Q: What does r2SCAN+rVV10 give for the (100) facet of Pd₂Ba₃Sb₄ (space group C2/m) (Ba termination above Sb and, on the other side, Sb termination above Pd)?
A: The average surface energy is 0.90 J/m2 and the azimuthally averaged mean surface stress (tensile > 0) is 0.5 N/m.

Q: What does hybrid DFT (HSE06) give for P on Te's site next to P on Te's site in zinc-blende CdTe (space group F-43m)?
A: The binding energy Eb (Fermi level in the middle of the gap, energy cost of separating the pair) is -0.32 eV and the binding energy Eb (Fermi level at the conduction band minimum, energy cost of separating the pair) is -0.32 eV.

Task: estimate the DFT (r2SCAN) result for the (110) facet of HZO (HfZrO₄) (space group I4₁md) (2 O termination above HfZr).
Answer: Δz of surface O (positive away from the slab center) 0.03 Å

Q: What does DFT (r2SCAN) give for the (010) facet of orthorhombic gadolinium aluminate (a half layer of GdO termination above O)?
A: The specific surface energy is 2.3 J/m2.

Task: estimate the hybrid DFT (HSE06) result for O vacancy in C18H32CdN6O8 (space group C2) (site 4c at 0.04 0.62 0.17).
Answer: (+/2+) CTL above the VBM 0.47 eV, (+/2+) CTL below the CBM 5.81 eV, (0/+) CTL above the VBM 1.90 eV, (0/+) CTL below the CBM 4.38 eV, (-/0) CTL above the VBM 5.82 eV and (-/0) CTL below the CBM 0.46 eV

Q: What does DFT (r2SCAN) give for the (10-11) surface of GdNi4B (space group P6/mmm) (ending in half a plane of Gd over Ni)?
A: The specific surface energy is 2.1 J/m2.

Task: estimate the DFT (r2SCAN) result for a neutral missing Mn atom (v_Mn) in CoMn₂Ge (space group Imm2) (site 2b at 0 0.5 0.25, Mn-rich).
Answer: defect formation enthalpy ΔHf 0.7 eV

Q: What does r2SCAN with HSE06 band edges give for S on O's site in KPO3 (space group P21/c) (site 4e at 0.27 0.55 0.03) (remark: further charges may be stable)?
A: The zero-phonon energy for electron capture at a centre of charge +2 is 5.62 eV, the lattice reorganization energy λ (e⁻ capture, initial q = +2) is 2.92 eV, the mean phonon energy Eph for capture of an electron by the +2 charge state is 68 meV, the lower-bound Huang-Rhys factor for capture of an electron by the defect with charge +2 is 42.7, the classical activation energy for non-radiative electron capture by a centre of charge +2 is 0.63 eV and the luminescence band maximum for radiative capture of an electron by the defect with charge +2 is 2.70 eV.